Simulation summary

InAs (F-43m) with Tl on 6.25% of the In sites (1.1×10²¹ cm⁻³), periodic array of neutral dopants, at the undoped r2SCAN+rVV10 lattice, no spin-orbit coupling / r2SCAN (remark: not checked against measurements) / zone-folding-corrected conduction-band group velocity relative to the undoped band's, at the Fermi level that one electron per dopant would give 0.99 / Bloch character of the unfolded conduction band at the filling level for one electron per dopant atom 89 % / Tl contribution to the conduction band at the energy reached by filling it with one electron per dopant 8.9 % / projected weight of the undoped conduction band on the atom to be replaced, at the level one electron per dopant would reach 3.4 %
Si3Ge (P-4m2) with As on 4.17% of the Si sites (1.5×10²¹ cm⁻³), ordered alloy, periodic array of neutral dopants, site beside 2 Si and 2 Ge, at the undoped r2SCAN lattice, site symmetry mm2, no spin-orbit coupling / HSE06 on r2SCAN geometries (remark: not checked against measurements; another form is close in energy, and other methods may prefer it) / band velocity renormalization v/v_undoped at the Fermi surface (corrected for Brillouin-zone folding) 0.98 / Fermi-surface spectral weight of the unfolded band 91 % / As-projected weight of the band at EF 7.2 % / Fermi-surface band character from the original atom on the dopant site, before substitution 3.0 %